Simulation summary

formula; system; functional; remark; infrared intensity (per cell, summed over both in-plane directions) [km/mol]
clean Si(001)-(2×1) surface; band of the Si-C stretch of CH3 bonded to Si (one mode per cell) at the reacting site after the step SiH3CH3(g) → SiH2CH3* + H* (at the two atoms of one dimer (bare Si and bare Si)), cell area 2.4 nm²; PBEsol; "not checked against measurements; the product may have lower forms; rough, from few k-points"; 6.7